Computed values

1. Y₃C₄ (P4/mnc, no. 128), neutral V_{C}, Wyckoff site 8h, x = 0.11, y = 0.7, z = 0, carbon-rich growth: r²SCAN formation energy before geometry optimization 1.53 eV
2. ScAu₂(101) surface (I4/mmm, no. 139), top layer a half-occupied layer of Au, then Sc: r²SCAN WF 4.16 eV
3. Rb2Li2SiO4 (P-1), P on Si's site, in the growth that favours it most: r2SCAN with HSE06 band edges (remark: further charges may be stable) formation energy (charge +1, Fermi level at VBM) -3.08 eV, formation energy (charge -1, Fermi level at VBM) 7.28 eV
4. HfO2 (Pca21), Si on Hf's site next to interstitial O: HSE ε(2+/+) − Ev 1.09 eV, Ec − ε(2+/+) 5.00 eV, ε(+/0) − Ev 1.20 eV, Ec − ε(+/0) 4.88 eV, ε(0/2-) − Ev 2.33 eV, Ec − ε(0/2-) 3.76 eV
5. γ-YDS, P_{Si}: r2SCAN with HSE06 band edges ε(+/-) − Ev 5.13 eV, Ec − ε(+/-) 1.59 eV, ε(-/3-) − Ev 6.32 eV, Ec − ε(-/3-) 0.41 eV
6. La₃ZnGaSe₇ (P6₃, no. 173), N_{Se}, Wyck. 2b, frac. coords. 1/3 2/3 0.21: DD-RSH-CAM (remark: further charges may be stable) ε(2+/-) − Ev 0.12 eV, Ec − ε(2+/-) 2.57 eV
7. Sc2GeTe4 (C2/m), (100) surface, ending in half a plane of Ge over Te, from the bulk band edges: r2SCAN+rVV10 E_vac − E_CBM 4.41 eV
8. HgCd₃Te₄ (I4̄2m, no. 121), F_{Te}: r2SCAN+rVV10 with HSE06 band edges ε(+/-) − Ev 0.75 eV, Ec − ε(+/-) 0.40 eV
9. bismuth copper selenium oxide (P4/nmm, no. 129), V_{Cu}: r2SCAN with HSE06 band edges ε(0/-) − Ev 0.00 eV, Ec − ε(0/-) 1.13 eV
10. Ca₂BN₂H(210) surface (Pnma, no. 62), top layer N, then H, from the bulk band edges: HSE E_vac − E_CBM 0.86 eV
11. chalcopyrite cadmium germanium diarsenide, Ge_{Cd}, in the growth limit that most favours this defect: r2SCAN+rVV10 with HSE06 band edges (remark: further charges may be stable) formation energy (charge +2, Fermi level at VBM) 0.40 eV, formation energy (charge +1, Fermi level at VBM) 0.78 eV
12. potassium triniobate(010) surface (Cmcm, no. 63), top layer K, then 2 O: r²SCAN tensile surface stress τ averaged over in-plane directions -0.7 N/m
13. Y₃Rh (Pnma, no. 62), single phosphorus impurity atom: r²SCAN (remark: it replaces Rh) dissolution energy at saturation 0.41 eV, volume change 1.6 Å³ per solute atom
14. lithium hexafluorobismuthate(011̄2) surface (R3̄, no. 148), top layer a half-occupied layer of F, then 2 F and LiBi, from the bulk band edges: r²SCAN ionization potential 11.12 eV
15. Cu₂GaBSe₄(101) surface (I4̄, no. 82), top layer Cu, then Se, from the bulk band edges: HSE E_vac − E_CBM 3.40 eV
16. Cd₂SiAs₄ (Pnma, no. 62), V_{As}, 4c (0.1, 0.25, 0.96): r2SCAN with HSE06 band edges (remark: further charges may be stable) N_unpaired (q = +1) 0.00, N_unpaired (q = 0) 1, N_unpaired (q = -1) 0.00, N_unpaired (q = -2) 1, N_unpaired (q = -3) 0.00
17. beta-trisilicon tetranitride, P_{Si}-C_{Si} complex: HSE (remark: C_Si–P_Si(-5) can rearrange into a lower defect; C_Si–P_Si(-5) has rearranged away from the named sites; the host may rearrange around C_Si–P_Si(-5); C_Si–P_Si(-5) may not be converged; some electrons of C_Si–P_Si(-5) may be the host's own) metastable ε(4-/5-) − Ev 4.58 eV, metastable Ec − ε(4-/5-) 1.20 eV
18. columbite-type nickel(II) metavanadate: r2SCAN+U magnetization M 0.22 Bohr magnetons per atom
19. Cu₂AlBSe₄ (I4̄, no. 82), Eu_{Cu}, 2c (0, 0.5, 0.25): HSE (remark: further charges may be stable) ε(+/0) − Ev 2.36 eV, Ec − ε(+/0) 0.28 eV
20. AgTa₂F₁₂(001) surface (P1̄, no. 2), top layer F, then F and TaF: r2SCAN+rVV10 displacement of surface fluorine atoms away from the middle of the slab 0.01 Å
21. Sm₂O₂(CN₂) (P3̄m1, no. 164), V_{O}: HSE (remark: further charges may be stable; 4f levels left out) ε(2+/+) − Ev 2.64 eV, Ec − ε(2+/+) 2.41 eV, ε(+/0) − Ev 3.56 eV, Ec − ε(+/0) 1.49 eV, ε(0/-) − Ev 4.65 eV, Ec − ε(0/-) 0.40 eV
22. BWO (Pca2₁, no. 29): r²SCAN computed spin-orbit-corrected direct band-gap energy 2.54 eV
23. AgCo₂S₄ (Fd3̄m, no. 227), neutral V_{Co}, Co-rich growth conditions: r²SCAN (remark: ends as S on Co's site beside a vacancy of S) ΔEf 3.61 eV
24. Rb₄Th₂(P₂Se₆)₃ (P1̄, no. 2), V_{P}, 2i site at (0.22, 0.09, 0.85): r2SCAN+rVV10 with HSE06 band edges (remark: further charges may be stable) luminescence band width at 300 K for capture of an electron by the defect with charge 0 0.44 eV